DFT (r2SCAN) run on CrPt7 (Fm-3m), substitutional iron on the chromium site, sublattice concentration 1/4 finished: electronic density of states near the Fermi level (within about 0.4 eV) = 1.216 states/eV per atom, spin polarization near E_F = 12.85 %, total spin magnetic moment of the cell = 19.57 Bohr magnetons, largest on-site spin moment = 3.686 Bohr magnetons
DFT (PBEsol) run on pyrite-type PbO2, substitutional zinc on the lead site, 25% Zn-doped finished: total spin magnetic moment of the cell = 2.016 Bohr magnetons, largest on-site spin moment = 0.318 Bohr magnetons
HSE06+D3(BJ) run on Hf3S4Te2 (P3m1) finished: electronic density of states near the Fermi level (within about 0.4 eV) = 0.145 states/eV per atom
hybrid DFT (HSE06) run on Ru11Rh3 (P3m1), substitutional gold on the ruthenium site (site 5 of 11), 3.03% Au-doped finished: electronic density of states near the Fermi level (within about 0.4 eV) = 0.718 states/eV per atom
DFT (PBEsol) run on CaIrO3 (Cmcm), substitutional sulfur on the oxygen site (4-fold site), sublattice concentration 1/18 finished: electronic density of states near the Fermi level (within about 0.4 eV) = 0.525 states/eV per atom
vdW-DF3-opt2 run on Ca4PtAu (C2/c), (001) surface, 10.9 Å film finished: electronic density of states near the Fermi level (within about 0.2 eV) = 0.649 states/eV per atom
r²SCAN+SOC run on RhPd2In4 (I4/mmm), neutral Pd vacancy, 28-atom cell finished: electronic density of states near the Fermi level (within about 0.4 eV) = 0.460 states/eV per atom
DFT (PBEsol) run on NpOSe (P4/nmm), substitutional arsenic on the selenium site, sublattice concentration 1/8 finished: length of lattice vector a = 3.807 angstrom, c = 6.884 angstrom, ⟨d_NN⟩ (dopant site, 13-fold coordination) = 3.123 angstrom, ΔV/V (per-atom volumes) = -0.467 %
hybrid DFT (HSE06) run on Ba3CaLa2Nb2O12 (Pm) (remark: doubtful: the cell and its end members may not have kept one structure) finished: mixing enthalpy with respect to C2/m Ba2LaNbO6 and C2/m Ca2LaNbO6 = 19.49 meV/atom
hybrid DFT (HSE06) run on Cu2ZnSiTe4 (P1) finished: volume = 27 Å³/atom
r²SCAN+rVV10 run on rhombohedral Sb2Te3, substitutional scandium on the antimony site, sublattice concentration 1/14 finished: length of lattice vector a = 4.275 angstrom, c = 31.01 angstrom, ⟨d_NN⟩ (dopant site, 6-fold coordination) = 2.956 angstrom, ΔV/V (per-atom volumes) = -0.214 %
PET-OMat-S (machine-learned potential) run on Cu2GeS2Te (Imm2) finished: incompressibility = 64 GPa
rev-vdW-DF2 run on ZrNi4In (F-43m), substitutional cadmium on the indium site, sublattice concentration 1/4 finished: electronic density of states near the Fermi level (within about 0.4 eV) = 0.811 states/eV per atom
rVV10 run on TaSeTe (P3m1), two-dimensional crystal, 2-layer slab (remark: doubtful) finished: vacuum work function = 4.9 eV
DFT (r2SCAN) run on RhPtCu2(11-20) (R3m), 4.0 Å thick film finished: average nearest-neighbor distance = 2.482 angstrom, film thickness measured between the outermost atomic centers = 2.651 angstrom, shortest nearest-neighbor distance = 2.388 angstrom
hybrid DFT (HSE06) run on CaIn5O8 (F-43m), neutral calcium vacancy, pure-element reservoirs, 56-atom supercell (remark: doubtful: it includes the strain energy of another functional's geometry) finished: defect formation energy = 4.2 eV
DFT (LDA) run on SrYZn2Ga2 (C2/m), substitutional tantalum on the strontium site, sublattice concentration 1/4 finished: electronic density of states near the Fermi level (within about 0.4 eV) = 0.383 states/eV per atom
DFT (r2SCAN) run on Pd8CuSi2(001) (Immm), 5.7 Å thick film finished: γ_surf = 1.5 J m⁻²
PET-OMAD-S (machine-learned potential) run on K4CuAgSbBi (Cm) finished: G_Hill = 9.68 GPa, VRH Young's modulus = 24.46 GPa, highest zone-center phonon frequency of the computed cell = 220.5 cm^-1, mixing enthalpy with respect to Amm2 K4Cu2SbBi and Amm2 K4Ag2SbBi = 2.266 meV/atom, VRH Poisson's ratio = 0.263, polycrystalline longitudinal sound velocity = 2.696 km/s
DFT (PBEsol) run on LaPt2Zn2 (I4/mmm), substitutional cadmium on the zinc site, sublattice concentration 1/10 finished: electronic density of states near the Fermi level (within about 0.4 eV) = 0.445 states/eV per atom
DFT (PBEsol) run on LaY2Ni9 (C2/m), Pd substituting for Ni (site 3 of 3), 1 in 27 finished: electronic density of states near the Fermi level (within about 0.4 eV) = 0.987 states/eV per atom
N12 run on L12 TaCo3, substitutional chromium on the tantalum site, sublattice concentration 1/8 finished: electronic density of states near the Fermi level (within about 0.4 eV) = 1.071 states/eV per atom
DFT (LDA) run on Zr4AuN3 (P63/mmc), neutral Au vacancy, 48-atom cell, from the pure elements (remark: doubtful: it includes the strain energy of another functional's geometry) finished: defect formation energy = 2.2 eV
HSEsol run on SrGeF, (11-20) slab, approximately 8 Å thick, indexed in the ordered unit cell, with Pb on the outermost Ge sites finished: ionisation energy = 3.6 eV
TM run on TiAl3 (R-3m), neutral aluminum on the titanium site, 36-atom supercell, Ti-rich conditions (remark: doubtful: it includes the strain energy of another functional's geometry) finished: defect formation energy = 0.0 eV
DFT (PBEsol) run on CsRb3Pd2H8 (P-4) finished: CBM effective mass = 1.03 m₀
SG4 run on Ca2SiO4(010) (C2/c), 11.0 Å thick film finished: ionisation energy = 6.2 eV
N12 run on Ca2RhIn8 (P4/mmm), neutral indium vacancy (site 2 of 3), pure-element reservoirs, 33-atom supercell (remark: doubtful: it includes the strain energy of another functional's geometry) finished: defect formation energy = 1.3 eV
rVV10 run on HfZrTiTe6 (P3m1), neutral Te vacancy (site 1 of 6), 36-atom cell finished: electronic density of states near the Fermi level (within about 0.4 eV) = 0.518 states/eV per atom
PET-OMAD-S (machine-learned potential) run on Cd2Zn3STe4 (R3m) (remark: without LO-TO splitting) finished: highest-frequency Γ mode without LO–TO splitting = 301 cm^-1
hybrid DFT (HSE06) run on Ge3Si2C (P3m1), neutral C vacancy, 24-atom cell, from the pure elements (remark: doubtful: it includes the strain energy of another functional's geometry) finished: defect formation energy = -1.9 eV
hybrid DFT (HSE06) run on MAX-phase Nb2GaC, substitutional manganese on the niobium site, sublattice concentration 1/16 finished: electronic density of states near the Fermi level (within about 0.4 eV) = 0.311 states/eV per atom, spin polarization near E_F = -0.11 %, total spin magnetic moment of the cell = 4.073 Bohr magnetons, largest on-site spin moment = 3.858 Bohr magnetons